Simulation summary

Task: estimate the r²SCAN+rVV10 result for a free-standing (100) film of 6 cation layers cut from polar orthorhombic (Pca21) Hf0.5Zr0.5O2 (polar axis c, Hf and Zr in alternate planes, 1×2 cell, bare, doped with 1 Sr for Hf and 1 O vacancy per 51 Å² cell, dopants in the outermost cation layer at the face with the lower vacuum level before doping) (remark: this method missed its lab check).
Answer: segregation energy from the film's middle (negative if favorable) -2.062 eV per Sr

Task: estimate the HSE06 on r²SCAN geometries result for a Zn atom (bonded to 5 O; 3.48 Å from the defect) at an O vacancy (charge 0; the missing O was bonded to 2 In and 1 Ga; nearest metals In at 1.7 Å, In at 2.3 Å, Ga at 2.4 Å, Ga at 3.1 Å and Zn at 3.5 Å) in amorphous In-Ga-Zn oxide (In:Ga:Zn = 3:1:2) (remark: such values missed their lab check; a learned potential made the glass; it may ionize in a larger cell).
Answer: ⁶⁷Zn NMR quadrupolar coupling parameter C_Q 22.9 MHz

Task: estimate the optB88-vdW//rev-vdW-DF2 result for adsorbed MoCl3 on silicon-terminated MoSi2(10-11) (hexagonal polymorph) (remark: the same calculation in rev-vdW-DF2 missed its lab check on binding energies; the surface itself rearranges; some starts fell apart, so it may be short-lived).
Answer: harmonic Gibbs free energy of adsorption at 10 Pa and 200 °C -2.27 eV, harmonic Gibbs free energy of adsorption at 10 Pa and 300 °C -1.97 eV and harmonic Gibbs free energy of adsorption at 10 Pa and 400 °C -1.68 eV

Task: estimate the transition-state theory on rev-vdW-DF2//r²SCAN+rVV10 result for the reaction SiMe3(OMe) → SiMe3* + OMe* (SiMe3(OMe) = methoxytrimethylsilane) on clean W(110) surface (cell footprint 1.13 nm², gas pressure set to 10 Pa) (remark: this method missed its lab check on sticking probabilities; the product can fall back, so it assumes a further step that takes 1 s; with estimated vibrations).
Answer: base-10 logarithm of the per-site net rate in s⁻¹ at 150 °C, assuming no competing reactions 1.3, base-10 logarithm of the per-site net rate in s⁻¹ at 250 °C, assuming no competing reactions 0.5, base-10 logarithm of the per-site net rate in s⁻¹ at 350 °C, assuming no competing reactions -0.4 and base-10 logarithm of the per-site net rate in s⁻¹ at 450 °C, assuming no competing reactions -2.1

Q: What does r²SCAN ΔSCF on r²SCAN+rVV10 geometries give for an N atom (bonded to 2 C and Si, and to Ti of the surface) of intact adsorbed trimethyl(pyrrolidino)silane on bare TiN (100) substrate (coverage = 0.86/nm2) (remark: its lab check passed, but had no case like this; the hole is probably overscreened in this small cell)?
A: The BE(N 1s) relative to the Fermi edge with single-line experimental calibration is 400.32 eV, the ΔEB(N 1s) relative to the substrate line is 3.10 eV and the screening component of the substrate-referenced nitrogen 1s binding-energy shift is 1.69 eV.

Task: estimate the LAK result for CaPtSb (space group Pnma) (r2SCAN structure, axes b < a < c).
Answer: ρ₀λ product along a (constant mean free path approximation) 27.6 ×10⁻¹⁶ Ω m², b-axis ρ₀λ figure of merit in the constant-mean-free-path approximation 12.6 ×10⁻¹⁶ Ω m², ρ₀λ product along c (constant mean free path approximation) 24.8 ×10⁻¹⁶ Ω m² and resistivity-mean free path product ρλ in the constant-λ approximation (from the orientationally averaged conductivity) 19.3 ×10⁻¹⁶ Ω m²

Q: What does r²SCAN give for an O atom (bonded to 2 In and 1 Zn; 3.13 Å from the defect) at an O vacancy (charge +2; the missing O was bonded to 2 In and 1 Ga; nearest metals In at 1.9 Å, In at 2.5 Å, Ga at 2.7 Å, Ga at 3.4 Å and In at 3.8 Å) in amorphous InGaZnO4 of low density (4.75 g/cm³) (remark: such values missed their lab check; a learned potential made the glass; the sign means little, as η is near 1)?
A: The ¹⁷O quadrupole coupling C_Q (eQV_zz/h) is 4.93 MHz and the quadrupolar asymmetry parameter ηQ is 0.90.

Task: estimate the r²SCAN result for an O atom (bonded to 4 Zn; 3.96 Å from the defect) at interstitial H (charge +1; as a hydroxyl; nearest metals Zn at 2.2 Å, Zn at 2.6 Å, In at 2.6 Å, In at 2.7 Å and In at 2.8 Å) in amorphous oxide with a metal composition of In:Ga:Zn = 4:2:3 (remark: such values missed their lab check; a learned potential made the glass).
Answer: ¹⁷O quadrupole coupling C_Q (eQV_zz/h) -1.86 MHz and quadrupolar asymmetry parameter ηQ 0.63

Q: What does transition-state theory on ωB97M-V//r²SCAN+rVV10 with a CCSD(T) cluster correction give for the reaction O-H* + SiMe2(NMe2)2 → O-SiMe(NMe2)2* + CH4 (first ligand exchange) on α-cristobalite SiO2(101) with 4.9 single silanols per nm² (1.63 nm² cell) (remark: r2SCAN+rVV10 missed its lab check on barriers)?
A: The log10 of the surface reaction rate constant in s⁻¹, starting from the adsorbed state, at 100 °C is -15.7, the log10 of the surface reaction rate constant in s⁻¹, starting from the adsorbed state, at 200 °C is -9.6, the log10 of the surface reaction rate constant in s⁻¹, starting from the adsorbed state, at 300 °C is -5.6 and the log10 of the surface reaction rate constant in s⁻¹, starting from the adsorbed state, at 400 °C is -2.8.

Task: estimate the r²SCAN with semicore states result for an O atom (bonded to 1 In and 2 Ga at 1.85 to 2.19 Å) in amorphous In-Ga oxide (In:Ga = 3:1) (defect-free, quenched sample 4) (remark: such values missed their lab check; a learned potential made the glass).
Answer: ¹⁷O quadrupole coupling C_Q (eQV_zz/h) -4.86 MHz

Task: estimate the RPBE//r²SCAN+rVV10 result for the reaction Cl* + H* → HCl(g) (recombinative desorption) at the two atoms of one dimer (Si-Cl and Si-H) on hydrogen-covered Si(001)-(2×1) surface, apart from the reaction site, with one germanium atom directly underneath that site (2.36 nm² supercell) (remark: not checked against measurements).
Answer: ΔE_rxn (separated products) 2.49 eV

Task: estimate the r²SCAN + transition-state theory with a kT/h prefactor result for an N vacancy near the interface of Si2N2O on Si(001) (0.2 Å into the Si from interface 1, total charge +1, reaction: the N vacancy + H2 → 2 H on its cations) (remark: one path at one site in one model; not checked against measurements).
Answer: log10 kf (kf in s⁻¹, ZPE-corrected) at 125 °C 0.4, log10 kf (kf in s⁻¹, ZPE-corrected) at 400 °C 5.7, zero-point-corrected log10 of the reverse reaction rate in s⁻¹ at 125 °C -17.0 and zero-point-corrected log10 of the reverse reaction rate in s⁻¹ at 400 °C -4.5

Task: estimate the r²SCAN ΔSCF on r²SCAN+rVV10 geometries result for a surface Hf atom (bonded to 5 O, and to O of the adsorbate; 1.5 Å below the adsorbate-free surface's top heavy atom) beside intact adsorbed MeCHO on hydroxylated m-HfO2(-111) with terminal and bridging OH coverages of 2.3 and 2.3 nm⁻² (coverage = 0.76/nm2) (remark: its lab check passed, but had no case like this; its calibration, in a metal, may not carry over; a bond of the surface opens; less sure for a transition metal in a compound).
Answer: Hf 4f7/2 core ionization energy (relative to the vacuum level of the surface with no adsorbate, calibrated using one experimental peak) 21.22 eV

Q: What does RPBE//rev-vdW-DF2 give for the reaction Ir(C2H4)* → Ir* + C2H4* on Ir(111) precovered with 3.9 CO per nm² (supercell area of 1.03 nm²) (remark: this method puts whole depositions too far uphill)?
A: The ΔEr (each adsorbed species calculated separately) is 1.56 eV.

Q: What does HSE06 give for Hf5Sn3 (space group #193) (structure optimized with r2SCAN)?
A: The ρ₀λ product along a (constant mean free path approximation) is 35.7 ×10⁻¹⁶ Ω m², the ρ₀λ product along c (constant mean free path approximation) is 19.4 ×10⁻¹⁶ Ω m² and the resistivity-mean free path product ρλ in the constant-λ approximation (from the orientationally averaged conductivity) is 27.9 ×10⁻¹⁶ Ω m².

Q: What does r²SCAN+rVV10 give for polar orthorhombic ZrO2 whose cation sites are 6.25% Y and 3.12% Ge, with 1.56% of the O sites vacant to compensate (zero stress, single Zr29Y2GeO63 SQS, single domain, axis 1 ∥ long axis, axis 3 ∥ P (fluorite reference)) (remark: not checked against measurements; functionals disagree widely)?
A: The piezoelectric coefficient d33 is -1.7 pm/V and the clamped-film piezoelectric coefficient d33,f along c is -3.06 pm/V.